Computed values

DFT-r2SCAN predicts that Hg2 S3 Zn1 in Cmc21, #36 has a mass that the first step gives off as S of 11.4 %.